Calculated properties

compound & space group & system & functional & remark & result & experiment \\
\hline
Bi$_{2}$Po$_{2}$S & R-3m, #166 & freestanding sheet, 1 layer & PBEsol & - & theoretical band gap 0.6 eV & - \\
MnSbTi(010) slab & Pnma, #62 & 3.8 Å film & r²SCAN & doubtful & mean distance to the nearest neighbour 2.764 Å; distance between the film's outermost nuclei 2.871 Å; shortest distance between two atoms 2.751 Å & - \\
ilmenite-type zinc tin trioxide(10-11) slab & R-3, #148 & 4.4 Å film & r²SCAN+D3(BJ)-ATM & - & ionization potential 7.0 eV & - \\
TaTi$_{3}$ & Imm2, #44 & - & SOGGA & doubtful: it includes the strain energy of another functional's geometry & formation energy 0.1 eV/atom & - \\
V3Nb2Cr2 & C2/m & - & HSE06 & - & theoretical band gap 0.0 eV & - \\
IrSnTe$_{4}$(010) slab & C2/m, #12 & 4.1 Å film & PET-MAD-S 1.6 (machine-learned potential) & - & surface energy 0.5 J/m2 & - \\
GePt$_{4}$Si$_{3}$Ti$_{4}$ & I-42m, #121 & Sb$_{\mathrm{Si}}$ (site 2 of 2), 1 in 6 & HSE06 & doubtful: it includes the strain energy of another functional's geometry & substitution energy 1.5 eV & - \\
In$_4$GaAlSb$_6$ & Pmm2 & point defect $\mathrm{Pb_{In}}$ (site 2 of 4), substituted fraction x = 1/8 & r²SCAN & - & density of states within about 0.4 eV of the Fermi level 0.415 states/eV per atom & - \\
Ba2Cu3O5 & Cmmm & (100) surface, 4.0 Å film & LDA & - & work function 4.0 eV & - \\
Mg$_{2}$MnPd$_{3}$(10-10) slab & P-3m1, #164 & 11.4 Å film & PBEsol & not the ground state & mean distance to the nearest neighbour 2.616 Å; distance between the film's outermost nuclei 10.27 Å; shortest distance between two atoms 2.493 Å & - \\
trigonal Na3InCl6 & P-31c & (0001) surface, 18.5 Å film & r²SCAN & - & ionization potential 8.7 eV & - \\
Hf$_{3}$N$_{4}$Zr$_{2}$ & C2/m, #12 & - & PBEsol & - & formation energy -1.7 eV/atom & - \\
gallium sesquioxide & R3m, #160 & neutral V$_{\mathrm{O}}$ (site 3 of 3), 35-atom cell & GW (G0W0@r²SCAN) & - & theoretical gap between filled and empty levels 2.077 eV & - \\
WPd5Cu4 & P4/mmm & (110) surface, 7.9 Å film & SOGGA & - & theoretical band gap 0.0 eV & - \\
Y6GaAs2 & P-62m & - & HISS & - & density of states within about 0.2 eV of the Fermi level 0.743 states/eV per atom & - \\
body-centered cubic metallic silver & - & - & r²SCAN-L & - & density of states within about 0.4 eV of the Fermi level 0.277 states/eV per atom & - \\
PSZr(100) slab & P4/nmm, #129 & 5.3 Å film & PBEsol & - & surface energy 1.3 J/m2 & - \\
PdCu4Ni2 & P-1 & - & EAM (force field) & - & volume 12 Å³/atom & - \\
Mo$_{2}$S$_{6}$Ta & - & neutral V$_{\mathrm{Mo}}$ (site 1 of 2) in a sheet, 27-atom cell & HISS & - & work function 6.4 eV & - \\
PtSi$_{3}$Y$_{2}$ & P6/mmm, #191 & Hf$_{\mathrm{Y}}$ (next to 12 Si), 1 in 8 & HSE06 & doubtful & substitution energy 1.4 eV & - \\
BiLuO$_{3}$(100) slab & Pnma, #62 & 9.1 Å film & HSE06 & - & surface energy 0.9 J/m2 & - \\
As$_{2}$Mg$_{2}$Sr(11-20) slab & P-3m1, #164 & 8.8 Å film & HISS & - & electron affinity 2.7 eV & - \\
3R-WS2 & R3m & - & evGW0@r²SCAN & - & theoretical smallest direct gap 2.503 eV & smallest direct gap 2.06 eV (3R, 77 K, A exciton transition energy, exciton binding not added) \\
Ag$_{6}$Ba$_{2}$La(10-10) slab & P6/mmm, #191 & 7.2 Å film & r²SCAN+SOC & doubtful: it includes the strain energy of another functional's geometry & surface energy 0.7 J/m2 & - \\
AsN$_{2}$PV$_{4}$(11-20) slab & P-6m2, #187 & 7.5 Å film & r²SCAN & - & density of states within about 0.2 eV of the Fermi level 0.648 states/eV per atom & - \\
Hg$_{3}$S$_{4}$Zn & - & thin (010)-oriented layer, about 8 Å thick (on the ordered crystal's own axes), with Te for the outermost S & BEEF-vdW & - & electron affinity 4.3 eV & - \\
Co$_{2}$Fe$_{3}$Pt & P-3m1, #164 & - & EAM (force field) & without LO-TO splitting & highest zone-center phonon 294 cm-1 & - \\
MgCo3Al2 & P4/mmm & (110) surface, 6.1 Å film & PET-OMat-S (machine-learned potential) & - & surface energy 1.9 J/m2 & - \\
MoN$_{4}$Nb$_{3}$ & Amm2, #38 & C$_{\mathrm{N}}$ (next to 1 Mo and 5 Nb), 12.5% C & r²SCAN & - & lattice constant a 2.944 Å; lattice constant b 5.715 Å; lattice constant c 10.19 Å; mean distance from the doped site to its 6 nearest neighbours 2.217 Å; change in volume per atom 0.496 % & - \\
TaPd5Al4 & P4/mmm & (101) surface, 11.6 Å film & HSE06 & - & work function 4.3 eV & - \\
silver(II) hexafluoroantimonate & P-1, #2 & - & HSEsol+SOC & - & theoretical band gap 0.0 eV & - \\
SiZnZr$_{2}$ & Amm2, #38 & - & r²SCAN & - & density of states within about 0.4 eV of the Fermi level 0.593 states/eV per atom & - \\